Computed values

When near-interface C dangling bond (C_3 back-bonds) at SiO2/diamond(111) (0.9 Å into the diamond from interface 2) is calculated with TASK (remark: one site in one model; one charge is only metastable; the same calculation in HSE06 failed its lab check on Si and SiC), the transition level above valence band of diamond (+1/0) is -0.61 eV. When a Hf atom (in Cl3H5HfN3Ti; bonded to 3 N, and to 3 N of the surface) of the adsorbed product of the step Hf-N-H* + TiCl4 → Hf-N-TiCl3* + HCl (earlier: HfCl4 binds at N-H and loses Cl as HCl, then NH3 replaces the grafted group's Cl with NH2, releasing HCl (three times)) on β-Si3N4(0001) surface with 6.0 NH2 and 6.0 NH groups per nm² (surface coverage 0.67 nm⁻²) is calculated with PBEsol ΔSCF on r²SCAN+rVV10 geometries (remark: not checked against measurements; the product may have lower forms; less sure for a transition metal in a compound), the XPS chemical shift of Hf 4f7/2 vs. Hf bonded to 4 Cl in HfCl4(g) is -4.67 eV.